Computed values

Compound & Symmetry & System & Functional & Remark & Result \\
\hline
orthorhombic cesium germanium bromide & Cmc2₁ & (1 0 0)-oriented surface & band alignment (HSE06, as a correction to r2SCAN+rVV10) & about 0.9 eV less on a face of like energy & HSE06 minimum band offset relative to rutile TiO₂ -3.34 eV; VBO relative to rutile TiO₂ (HSE06, positive for a VBM below that of the rutile) -3.34 eV \\
beta-NaFeO2-type cadmium germanium nitride & - & (1 0 0)-oriented surface & band alignment (HSE06, as a correction to r2SCAN+rVV10) & - & HSE06 minimum band offset relative to rutile TiO₂ -1.91 eV; VBO relative to rutile TiO₂ (HSE06, positive for a VBM below that of the rutile) -1.91 eV; CBO with respect to rutile TiO₂ (HSE06, lowest-energy surface) 0.83 eV \\